First-principles data

With r²SCAN, we obtain for Al₂Ni₈Sb [C2/m, No. 12] a bare Drude plasma energy of 4.19 eV, a smallest principal Drude plasma energy ħω_p of 3.98 eV, a lowest plasmon energy of 18.12 eV, a plasmonic figure of merit −ε′/ε″ at 633 nm of 0.45, a solar absorptance of an opaque sample of 37 % and a visible light transmittance of a 10 nm film of 31 %.

Calculations on PtCo₂V₂ [P4/mbm, No. 127] with r²SCAN yield a bare Drude plasma energy of 2.37 eV, a smallest principal Drude plasma energy ħω_p of 1.98 eV, a lowest plasmon energy of 11.59 eV, a solar absorptance of an opaque sample of 37 %, a visible light transmittance of a 10 nm film of 8 % and a width of the hyperbolic region of 0.00 eV.

With r²SCAN, we obtain for Zn₄Pt₂Pd [I4/mmm, No. 139] a bare Drude plasma energy of 4.87 eV, a smallest principal Drude plasma energy ħω_p of 3.78 eV, a plasmonic figure of merit −ε′/ε″ at 633 nm of 0.51, a solar absorptance of an opaque sample of 33 %, a visible light transmittance of a 10 nm film of 35 % and a width of the hyperbolic region of 0.00 eV.

Calculations on ZrLa₃N₄ [Cmmm, No. 65] with r²SCAN yield a bare Drude plasma energy of 4.01 eV, a smallest principal Drude plasma energy ħω_p of 3.82 eV, a lowest plasmon energy of 1.34 eV, a width Δ(ħω) of the transparency band above the plasmon of 0.06 eV, a solar absorptance of an opaque sample of 64 % and a visible light transmittance of a 10 nm film of 67 %.

Calculations on Mo₅V [Cmmm, No. 65] with r²SCAN yield a bare Drude plasma energy of 7.58 eV, a smallest principal Drude plasma energy ħω_p of 7.36 eV, a lowest plasmon energy of 11.15 eV, a plasmonic figure of merit −ε′/ε″ at 633 nm of 0.04, a solar absorptance of an opaque sample of 34 % and a visible light transmittance of a 10 nm film of 14 %.

With r²SCAN, we obtain for MgZrAu2 [Fm-3m] a bare Drude plasma energy of 5.32 eV, a lowest plasmon energy of 11.89 eV, a plasmonic figure of merit −ε′/ε″ at 633 nm of 0.16, a solar absorptance of an opaque sample of 43 %, a visible light transmittance of a 10 nm film of 40 % and a ⟨ε_2^inter⟩ (800–2500 nm) of 27.

Calculations on InCo₂Np₂ [P4/mbm, No. 127] with r²SCAN yield a bare Drude plasma energy of 2.87 eV, a smallest principal Drude plasma energy ħω_p of 2.77 eV, a lowest plasmon energy of 13.76 eV, a plasmonic figure of merit −ε′/ε″ at 633 nm of 0.09, a solar absorptance of an opaque sample of 40 % and a visible light transmittance of a 10 nm film of 22 %.

With r²SCAN+rVV10, we obtain for Sr2Ge2Bi [Cmmm] a bare Drude plasma energy of 3.56 eV, a smallest principal Drude plasma energy ħω_p of 3.44 eV, a lowest plasmon energy of 12.76 eV, a solar absorptance of an opaque sample of 54 %, a visible light transmittance of a 10 nm film of 33 % and a width of the hyperbolic region of 0.00 eV.

With r²SCAN+rVV10, we obtain for Y₃La₃CaSe₈ [R-3m, No. 166] a bare Drude plasma energy of 3.96 eV, a smallest principal Drude plasma energy ħω_p of 3.87 eV, a lowest plasmon energy of 1.72 eV, a width Δ(ħω) of the transparency band above the plasmon of 0.00 eV, a solar absorptance of an opaque sample of 61 % and a visible light transmittance of a 10 nm film of 82 %.

With r²SCAN, we obtain for SrHfCu4Al2 [P-6m2] a bare Drude plasma energy of 3.85 eV, a smallest principal Drude plasma energy ħω_p of 1.96 eV, a lowest plasmon energy of 13.50 eV, a solar absorptance of an opaque sample of 44 %, a visible light transmittance of a 10 nm film of 28 % and a width of the hyperbolic region of 0.14 eV.

With r²SCAN+rVV10, we obtain for La₂N [R-3m, No. 166] a bare Drude plasma energy of 1.97 eV, a smallest principal Drude plasma energy ħω_p of 1.65 eV, a lowest plasmon energy of 6.99 eV, a plasmonic figure of merit −ε′/ε″ at 633 nm of 0.48, a solar absorptance of an opaque sample of 50 % and a visible light transmittance of a 10 nm film of 51 %.

Calculations on Y3Ni3Ga [Cmcm] with r²SCAN yield a bare Drude plasma energy of 2.99 eV, a smallest principal Drude plasma energy ħω_p of 2.48 eV, a lowest plasmon energy of 13.75 eV, a plasmonic figure of merit −ε′/ε″ at 633 nm of 0.16, a solar absorptance of an opaque sample of 39 % and a visible light transmittance of a 10 nm film of 26 %.

With r²SCAN, we obtain for GaHfPd₂ [P6₃/mmc, No. 194] a bare Drude plasma energy of 4.72 eV, a smallest principal Drude plasma energy ħω_p of 3.38 eV, a lowest plasmon energy of 14.12 eV, a solar absorptance of an opaque sample of 48 %, a visible light transmittance of a 10 nm film of 45 % and a width of the hyperbolic region of 0.00 eV.

Calculations on PtIrLa₂ [P-3m1, No. 164] with r²SCAN yield a bare Drude plasma energy of 4.51 eV, a smallest principal Drude plasma energy ħω_p of 3.72 eV, a lowest plasmon energy of 9.10 eV, a solar absorptance of an opaque sample of 51 %, a visible light transmittance of a 10 nm film of 42 % and a width of the hyperbolic region of 0.00 eV.

Calculations on GaPd₇P₂ [I4/mmm, No. 139] with r²SCAN yield a bare Drude plasma energy of 4.30 eV, a smallest principal Drude plasma energy ħω_p of 4.07 eV, a lowest plasmon energy of 16.51 eV, a plasmonic figure of merit −ε′/ε″ at 633 nm of 0.36, a solar absorptance of an opaque sample of 40 % and a visible light transmittance of a 10 nm film of 25 %.

With r²SCAN, we obtain for Hf4RhZn3 [P4/mmm] a bare Drude plasma energy of 3.20 eV, a smallest principal Drude plasma energy ħω_p of 2.60 eV, a lowest plasmon energy of 15.86 eV, a solar absorptance of an opaque sample of 43 %, a visible light transmittance of a 10 nm film of 21 % and a width of the hyperbolic region of 0.00 eV.

With r²SCAN+rVV10, we obtain for PdTeSe [P3m1, No. 156] a bare Drude plasma energy of 5.04 eV, a smallest principal Drude plasma energy ħω_p of 4.66 eV, a lowest plasmon energy of 19.38 eV, a plasmonic figure of merit −ε′/ε″ at 633 nm of 0.81, a solar absorptance of an opaque sample of 28 % and a visible light transmittance of a 10 nm film of 19 %.

Calculations on HfNiPtAl [F-43m] with r²SCAN yield a bare Drude plasma energy of 4.83 eV, a lowest plasmon energy of 16.28 eV, a solar absorptance of an opaque sample of 46 %, a visible light transmittance of a 10 nm film of 35 % and a ⟨ε_2^inter⟩ (800–2500 nm) of 30.

Calculations on SrZrNbIr2 [I-4m2] with r²SCAN yield a bare Drude plasma energy of 3.04 eV, a lowest plasmon energy of 13.24 eV, a solar absorptance of an opaque sample of 51 %, a visible light transmittance of a 10 nm film of 34 %, a width of the hyperbolic region of 0.00 eV and a ⟨ε_2^inter⟩ (800–2500 nm) of 28.

Calculations on Ta2Ru6B [Fm-3m] with r²SCAN yield a bare Drude plasma energy of 4.87 eV, a lowest plasmon energy of 12.64 eV, a solar absorptance of an opaque sample of 41 %, a visible light transmittance of a 10 nm film of 11 % and a ⟨ε_2^inter⟩ (800–2500 nm) of 36.

With r²SCAN, we obtain for Ni₆Sc₂B [R-3m, No. 166] a bare Drude plasma energy of 2.87 eV, a smallest principal Drude plasma energy ħω_p of 2.46 eV, a lowest plasmon energy of 11.29 eV, a plasmonic figure of merit −ε′/ε″ at 633 nm of 0.19, a solar absorptance of an opaque sample of 42 % and a visible light transmittance of a 10 nm film of 21 %.

Calculations on CaMg2Zn [Cmcm] with r²SCAN yield a bare Drude plasma energy of 5.07 eV, a smallest principal Drude plasma energy ħω_p of 4.45 eV, a lowest plasmon energy of 10.59 eV, a plasmonic figure of merit −ε′/ε″ at 633 nm of 0.87, a solar absorptance of an opaque sample of 25 % and a visible light transmittance of a 10 nm film of 24 %.

With r²SCAN, we obtain for Mg2NiPdGe2 [Ibam] a bare Drude plasma energy of 5.02 eV, a smallest principal Drude plasma energy ħω_p of 4.75 eV, a lowest plasmon energy of 15.78 eV, a plasmonic figure of merit −ε′/ε″ at 633 nm of 0.28, a solar absorptance of an opaque sample of 38 % and a visible light transmittance of a 10 nm film of 40 %.

With r²SCAN, we obtain for Sc2Nb3Si3 [Amm2] a bare Drude plasma energy of 2.03 eV, a smallest principal Drude plasma energy ħω_p of 1.48 eV, a lowest plasmon energy of 18.15 eV, a solar absorptance of an opaque sample of 45 %, a visible light transmittance of a 10 nm film of 22 % and a width of the hyperbolic region of 0.00 eV.